First-principles data

formula, symmetry, theory, calculated G0W0 band gap without excitonic effects [eV]
monoclinic RbPH2, #11, "G0W0@r2SCAN, before the exciton", 4.31
orthorhombic K2ZnS2, #72, "G0W0@r2SCAN, before the exciton", 4.65
triclinic Ag2PdCl5, #2, "G0W0@r2SCAN, before the exciton", 0.43
triclinic K2Mo4O13, -, "G0W0@r2SCAN, before the exciton", 5.36
LuAlO3, Pnma, "G0W0@r2SCAN, before the exciton", 8.75
KMgBr3, Pm, "G0W0@r2SCAN, before the exciton", 6.87
zircon-type ZrSiO4, -, "G0W0@r2SCAN, before the exciton", 7.30
orthorhombic Cs2ScBr5, #63, "G0W0@r2SCAN, before the exciton", 5.91
MgGeO3 ilmenite, -, "G0W0@r2SCAN, before the exciton", 6.98
hexagonal H2SiO2, #178, "G0W0@r2SCAN, before the exciton", 11.10
CaSO4, I41/amd, "G0W0@r2SCAN, before the exciton", 9.78
α-CsCl, Pm-3m, "G0W0@r2SCAN, before the exciton", 8.40
rhombohedral Ba2MgB6O12, #148, "G0W0@r2SCAN, before the exciton", 8.55
Ba2CdB6O12, R-3, "G0W0@r2SCAN, before the exciton", 7.38
rhombohedral Al2Mo3O12, #167, "G0W0@r2SCAN, before the exciton", 6.58
trigonal Cs2NaInH6, #164, "G0W0@r2SCAN, before the exciton", 3.56